With DFT-r2SCAN, we obtain for GaZnCuTi in Pmmm a mean Bader charge (Ti) of 1.28 e, a mean Bader charge (Cu) of -0.51 e, a mean Bader charge (Zn) of -0.25 e and a mean Bader charge (Ga) of -0.52 e.

With r2SCAN+rVV10, we obtain for C6H6CuIN2O in P2_1/c a mean Bader charge (Cu) of 0.45 e, a mean Bader charge (C) of 0.43 e, a mean Bader charge (O) of -1.24 e, a mean Bader charge (N) of -1.32 e, a mean Bader charge (H) of 0.22 e and a mean Bader charge (I) of -0.45 e.